Simulation summary

Compound, Symmetry, Case, experiment, Functional, Remark, Result
Cd4S2SeTe, Pm, -, -, PBE, -, electron effective mass 0.07 m_0
low kalsilite (AlKO4Si), -, "Sb_{Si}, 1 in every 6 substituted", -, r2SCAN+rVV10, doubtful: it includes the strain energy of another functional's geometry, substitution energy 6.9 eV
CrSi6Ti2, C222, "(001) slab, 12.9 Å thick film", -, PBE, doubtful, avg. NN distance rNN 2.502 angstrom; slab thickness between the outermost nuclei 10.87 angstrom; shortest interatomic distance 2.478 angstrom
MgSn, Pmmn, -, -, LDA, -, enthalpy of formation -0.1 eV/atom
TaW, P2/m, "vanadium at the tantalum position (next to 2 Ta and 6 W), 1 in every 16 substituted", -, r²SCAN, -, density of states N(E) averaged over approximately EF ± 0.4 eV 0.745 states/eV per atom
ruthenium, -, "(10-10) slab, 11.6 Å thick film", -, optB88-vdW, -, γ_surf 3.2 J m-2
C3HfNb2Ta, R3m, "neutral v_{C} (next to 3 Hf and 3 Ta), 28-site supercell, all Δμ = 0 relative to the elemental phases", -, PET-OMat-S (machine-learned potential), -, formation energy E_f 1.8 eV
cadmium telluride, -, "(110) slab, 11.7 Å thick film", "bulk CdTe (zincblende, F-43m): band gap = 1.43 eV (298 K)", LAK, -, calculated electronic band gap 1.7 eV
MgSe4Y2, Fd-3m, -, -, B3LYP, -, calculated widest DOS gap near the Fermi level EF 2.662 eV; calculated energy separation between the highest filled and lowest empty states 2.662 eV
chalcopyrite copper indium telluride, -, "(110) slab, 6.5 Å thick film", -, PET-OMat-S (machine-learned potential), -, γ_surf 0.3 J m-2
β-silicon nitride, -, "(0001) slab, 7.2 Å thick film", -, RPBE, -, IP 5.6 eV
Al2CuNi, P4/mmm, -, -, LDA, -, V/N 12 Å³/atom
CdS3Zn2, I-4m2, "(100) slab, 3.9 Å thick film", -, HSE06@PBE, -, calculated electronic band gap 3.4 eV
α-AgGaO2, R-3m, "(11-20) surface, 6.0 Å film", -, HSE06@PBE, -, E_vac − E_CBM 4.3 eV
CoIrSi2, Pmn21, -, -, LDA, -, V/N 13 Å³/atom
Al2BaSi2, Pnma, "(010) slab, 4.3 Å thick film", -, PBE, -, avg. NN distance rNN 2.598 angstrom; slab thickness between the outermost nuclei 2.578 angstrom; shortest interatomic distance 2.442 angstrom